First-principles data

formula, symmetry, system, theory, remark, result
Ni₂MnFe, "P4/mmm, #123", -, HSE06, -, computed band gap 0.00 eV
Pt2Pd3Cu, P4/mmm, -, r2SCAN, -, lattice constant a 2.757 Å; lattice constant c 11.41 Å; density 14.79 g/cm³; mean distance to the nearest neighbour 2.684 Å; shortest distance between two atoms 2.611 Å
C (carbon), "P6/mmm, #191", "B_C center, 1 out of 36", r2SCAN+rVV10, -, substitution energy 1.18 eV
Ti₂WMn₃, "P4/mmm, #123", "Fe_Mn center (8-fold site), x_Fe = 8.33%", r2SCAN, "doubtful: the average over energy may be far from the value at the Fermi level itself, and can even change the other way", density of states within about 0.4 eV of the Fermi level 0.494 states/eV per atom
Nb5Ru6Pd, Immm, -, PBEsol, -, bulk modulus 253 GPa
Cu₂NiIn, "Cmcm, #63", -, r2SCAN, -, refractive index at 589 nm 2.504; refractive index at 193 nm 1.218; extinction coefficient at 193 nm 1.876
δ-Sb₂Te, -, "Sn_Sb center (site 1 of 3), 1 out of 24", rVV10, -, density of states within about 0.4 eV of the Fermi level 0.215 states/eV per atom
kesterite copper zinc tin sulfide, -, "Y_Sn center, 1 out of 4", rev-vdW-DF2, doubtful: it includes the strain energy of another functional's geometry, substitution energy -2.95 eV
BaPd₂Ga, "Pmmn, #59", "(100) surface, d_slab = 8.7 Å", r2SCAN, -, mean distance to the nearest neighbour 2.691 Å; distance between the film's outermost nuclei 7.025 Å; shortest distance between two atoms 2.498 Å
Co2AgAl4, R3m, "Pt substituting for Co (3-fold site), 1 in 8", r2SCAN, doubtful: it includes the strain energy of another functional's geometry, substitution energy -1.59 eV
Ta₃In, "P4/mmm, #123", -, PBEsol, -, density of states within about 0.4 eV of the Fermi level 0.575 states/eV per atom
Ti₃Ir₄In, "P4/mmm, #123", "V_Ti[0] center (site 3 of 3), periodic cell with 32 atoms", PBEsol, -, density of states within about 0.4 eV of the Fermi level 0.550 states/eV per atom
SrRhZn, -, "(100) film, thickness ≈ 9 Å, indices referred to the ordered cell, Ru substituted for the outermost Rh", PBEsol+DMFT, -, computed band gap 0.00 eV
SbGaTe₃, "P1̄, #2", "Ga_Te[0] center (site 3 of 3), 30-atom supercell, referenced to the pure elements", LDA, doubtful: it includes the strain energy of another functional's geometry, defect formation energy 0.77 eV
stannite copper cobalt germanium sulfide, -, -, r2SCAN+rVV10, not the ground state, largest spin moment on one atom 2.308 μB
MgSnGe₂O₆, "R3, #146", -, rVV10, -, elastic constant C33 55.23 GPa; elastic constant C44 20.94 GPa; Poisson's ratio (Hill average) 0.232
WPt3Ni, -, "(010) film, about 14 Å thick (on the ordered crystal's own axes), with Pd for the outermost Pt", HSE06, -, computed band gap 0.00 eV
La₃PSe₂, "C2/m, #12", "(010) surface, d_slab = 12.7 Å", r2SCAN, -, work function 2.46 eV
HfGeO₄ (hafnium germanate), "C2/c, #15", "Bi_Hf center, 1 out of 4", LDA, doubtful, net spin moment of the cell 0.244 μB; largest spin moment on one atom 0.047 μB
TaAu, -, "(101) film, slab thickness ca. 8 Å, Miller indices {221} in the underlying cubic lattice, Pd substitution at the outermost Au positions", WC, -, work function 4.24 eV
MnFe₅Co₂, "I4/mmm, #139", "V_Mn[0] center, 32-atom supercell, referenced to the pure elements", PET-OMat-S (machine-learned potential), -, defect formation energy 1.45 eV
SrMoO₄ (strontium molybdate(VI)), "Cmcm, #63", "(100) surface, d_slab = 11.4 Å", HSE06, -, computed smallest direct gap 5.694 eV
Ag3PSe4, Pmn21, "Si substituting for P, 1 in 4", PBEsol, -, substitution energy -0.87 eV
TaSn2S2Se4, P3m1, -, r2SCAN, -, density of states within about 0.4 eV of the Fermi level 0.238 states/eV per atom